Calculated properties

[optB86b-vdW] CaZnAsCl (No. 166), 2D sheet, 2 layers: electron affinity = 4.1 eV
[TASK] Cs₂TeI₄(101) slab (No. 139), 12.9 Å film: electron affinity = 2.7 eV
[HISS] Ag2SnTe3 (Fdd2), (010) surface, 6.8 Å film: electron affinity = 5.3 eV
[PBEsol] Sc2S2Se (Immm), (100) surface, 7.4 Å film: electron affinity = 4.0 eV